DFT results

At the ωB97M-V with measured sublimation enthalpies level, the reaction NiCp2(g) + 10 HCOOH(g) → Ni(s) + 20 CO(g) + 15 H2(g) (remark: this method missed its lab check) shows a reaction enthalpy at 298 K of 13.79 eV.